First-principles data

With r²SCAN, we obtain for Y3GaTe2 [C2/m] a mass density of 5.72 g/cm^3, a decomposition energy ΔEd (compound minus competing phases) of 13 meV/atom, a cohesive energy of the solid of 4.62 eV/atom and a DOS at the Fermi level of 0.22 per eV per atom.